| formula | symmetry | system | method | remark | result |
|---|---|---|---|---|---|
| diamond-cubic germanium | #227 | Sb on a lattice site next to H in an interstitial position, lowest formation energy configuration for each q | DFT-r2SCAN | - | minimum principal component of the elastic dipole tensor for q = 0 (positive = expansive) 6.1 eV; P<sub>2</sub> (q = 0), elastic dipole tensor eigenvalue with P<sub>1</sub> ≤ P<sub>2</sub> ≤ P<sub>3</sub> (positive for expansion) 6.1 eV; elastic dipole tensor, max. principal value (q = 0, > 0 for expansion) 9.1 eV |
| monoclinic gallium sesquioxide | - | substitutional S impurity at the O site next to a substitutional S impurity at the O site, lowest formation energy configuration for each q | DFT-r2SCAN | the pair may not be bound; not checked against measurements | minimum principal component of the elastic dipole tensor for q = 0 (positive = expansive) 19.5 eV; P<sub>2</sub> (q = 0), elastic dipole tensor eigenvalue with P<sub>1</sub> ≤ P<sub>2</sub> ≤ P<sub>3</sub> (positive for expansion) 25.0 eV; elastic dipole tensor, max. principal value (q = 0, > 0 for expansion) 35.5 eV |
| diamond cubic elemental silicon | - | Al on a lattice site next to Pt on a lattice site, lowest formation energy configuration for each q | DD-r2SCAN | - | minimum eigenvalue of the elastic dipole tensor P(q = +1), electron chemical potential at the VBM (positive for a defect that expands the host) 0.6 eV; middle of the three eigenvalues of the elastic dipole P, charge state q = +1, Fermi level pinned at the VBM, P > 0 for expansion 3.0 eV; maximum eigenvalue of the elastic dipole tensor P<sub>ij</sub> for q = +1 and E<sub>F</sub> = E<sub>VBM</sub> (positive = expansive) 3.0 eV |
| 4H-carborundum | - | substitutional As impurity at the Si site next to a substitutional P impurity at the Si site, lowest formation energy configuration for each q | DD-r2SCAN | the pair may not be bound; not checked against measurements | minimum eigenvalue of the elastic dipole tensor P(q = +2), electron chemical potential at the VBM (positive for a defect that expands the host) -6.2 eV; middle of the three eigenvalues of the elastic dipole P, charge state q = +2, Fermi level pinned at the VBM, P > 0 for expansion 1.9 eV; maximum eigenvalue of the elastic dipole tensor P<sub>ij</sub> for q = +2 and E<sub>F</sub> = E<sub>VBM</sub> (positive = expansive) 2.2 eV |